DFT results

| Formula | System | Theory | Remark | Result |
|---|---|---|---|---|
| amorphous In-Ga-Zn oxide (In:Ga:Zn = 2:1:1) | O atom (neighbours Ga at 1.85 Å (which has 4 O), Zn at 1.91 Å (4 O), In at 2.23 Å (5 O), In at 2.24 Å (6 O); 3.13 Å from the defect) at an O vacancy (charge +2; the missing O was bonded to 1 In and 2 Ga; nearest metals Ga at 1.7 Å, Ga at 2.2 Å, In at 2.3 Å, Zn at 3.1 Å and In at 3.3 Å), 1 eV broadening, energy scale calibrated to ZnO's measured peak | r2SCAN with half a core hole | such values missed their lab check; a learned potential made the glass; includes a lasting rearrangement of the glass | O K-edge XAS peak position (5th of 6 peaks) 543.3 eV; O K-edge XAS peak position (6th of 6 peaks) 546.2 eV |
| amorphous InGaO_x (In/Ga = 1/2) | O atom (neighbours Ga at 1.87 Å (which has 4 O), In at 2.08 Å (5 O), In at 2.11 Å (5 O)), undefected host, quenched structure no. 8, broadening width 1 eV, energies corrected to reproduce the experimental peak in ZnO | LAK with a full core hole on r2SCAN geometries | such values missed their lab check; a learned potential made the glass | O K-edge XAS peak position (5th of 5 peaks) 544.0 eV |
| amorphous GaZnO_x (Ga/Zn = 5/1) | O atom (neighbours Ga at 1.83 Å (which has 4 O), Ga at 1.91 Å (4 O), Zn at 2.00 Å (5 O); 2.59 Å from the defect) at an O vacancy (charge 0; the missing O was bonded to 3 Ga; nearest metals Ga at 1.5 Å, Ga at 1.8 Å, Ga at 2.4 Å, Zn at 3.2 Å and Ga at 3.5 Å), broadening = 1 eV, energy calibrated to expt. ZnO peak | r2SCAN with a full core hole | such values missed their lab check; a learned potential made the glass | O K-edge XAS peak position (5th of 5 peaks) 547.3 eV |
| amorphous InZnO_x (In/Zn = 2/1) | O atom (neighbours In at 2.07 Å (which has 5 O), In at 2.12 Å (5 O), In at 2.16 Å (5 O)), undefected host, quenched structure no. 7, broadening width 1 eV, energies corrected to reproduce the experimental peak in ZnO | r2SCAN with half a core hole | such values missed their lab check; a learned potential made the glass | O K-edge XAS peak position (5th of 5 peaks) 545.5 eV |
| amorphous InGaZnO4 cooled from the melt at 3 K/ps | O atom (neighbours Zn at 1.91 Å (which has 4 O), Zn at 1.97 Å (4 O), In at 2.02 Å (6 O)), defect-free, quenched sample 2, rearranged to a lower-energy structure, broadened by 1 eV, energy axis aligned to the experimental ZnO peak | LAK with a full core hole on r2SCAN geometries | such values missed their lab check; a learned potential made the glass | O K-edge XAS peak position (5th of 5 peaks) 546.9 eV |
| amorphous Ga-Zn oxide (Ga:Zn = 1:5) | O atom (neighbours Ga at 1.89 Å (which has 4 O), Zn at 1.97 Å (3 O), Zn at 2.06 Å (4 O), Zn at 2.28 Å (5 O); 2.22 Å from the defect) at an O vacancy (charge +2; the missing O was bonded to 4 Zn; nearest metals Zn at 2.1 Å, Zn at 2.4 Å, Zn at 2.6 Å, Zn at 3.0 Å and Ga at 3.2 Å), 1 eV broadening, energy scale calibrated to ZnO's measured peak | LAK with a full core hole on r2SCAN geometries | such values missed their lab check; a learned potential made the glass; includes a lasting rearrangement of the glass | O K-edge XAS peak position (5th of 5 peaks) 545.3 eV |
| amorphous InZnO_x (In/Zn = 1/5) | O atom (neighbours Zn at 1.93 Å (which has 4 O), Zn at 1.96 Å (4 O), Zn at 2.00 Å (4 O), In at 2.15 Å (5 O)), undefected host, quenched structure no. 3, broadening width 1 eV, energies corrected to reproduce the experimental peak in ZnO | LAK with a full core hole on r2SCAN geometries | such values missed their lab check; a learned potential made the glass | O K-edge XAS peak position (5th of 5 peaks) 543.7 eV |
| amorphous In-Ga-Zn oxide (In:Ga:Zn = 1:4:1) | O atom (neighbours Ga at 1.83 Å (which has 4 O), Ga at 1.88 Å (5 O), In at 2.14 Å (5 O)), defect-free, quenched sample 2, 1 eV broadening, energy scale calibrated to ZnO's measured peak | r2SCAN with half a core hole | such values missed their lab check; a learned potential made the glass | O K-edge XAS peak position (5th of 5 peaks) 544.9 eV |